| Compound | Space group | System | Functional | Remark | Electron effective mass [m0] |
|---|---|---|---|---|---|
| Mg2TaN3 | C2/c, monoclinic | -1.5% uniaxial strain along [010] | LDA | - | 0.57 |
| GeFBr | P21/m, monoclinic | on the lattice of SnFBr | LDA | - | 0.73 |
| La2STeH2 | P-3m1, trigonal | +3% uniaxial strain along [1-100], other dimensions held | PBEsol+D3(BJ) | - | 0.36 |
| C10H22Cl4Se2Sn | C2/c, monoclinic | at 1 GPa | HSE06+D3 | doubtful | 4.30 |
| ordered CsInAs0.75P0.25 | P1, triclinic | - | PBEsol | doubtful | 0.26 |
| SnBi4S7 | Cm, monoclinic | - | LDA | - | 0.27 |
| SnGa4S7 | Pc, monoclinic | - | r²SCAN | - | 0.38 |
| MoCl6 | P-31m | at 0.5 GPa | rev-vdW-DF2 | - | 0.83 |
| In2Al2B3N7 | Imm2 | - | PBEsol | - | 0.31 |
| Mg4Zr3TiO12 | P4/mmm | at 2 GPa | r²SCAN | - | 0.33 |
| Li2HgSiS2Se2 | Fmm2, orthorhombic | - | r²SCAN | - | 0.22 |
| C2H4N2O2 | P21/c, monoclinic | at 3 GPa | HLE17 | - | 1.76 |